{"formula": "amorphous InGaZnO₄ quenched at 3 K/ps", "case": "Zn atom (neighbours O at 1.91, 1.94, 2.07 and 2.11 Å; nearest metal Zn at 2.84 Å; 5.12 Å from the defect) at an O vacancy holding two H (charge +1; as H2; the missing O was bonded to 1 In, 1 Ga and 1 Zn; nearest metals In at 2.1 Å, Zn at 2.4 Å, Zn at 2.9 Å, Ga at 3.0 Å and Ga at 3.2 Å)", "xc": "r²SCAN", "remark": "a learned potential made the glass; it may ionize in a larger cell; this form is never the stable one in HSE06", "s-orbital spin population in the atom's PAW sphere [electrons]": 0.009, "n_p↑ − n_p↓ within the atomic PAW sphere [electrons]": 0.005, "d-orbital spin population in the atom's PAW sphere [electrons]": -0.001}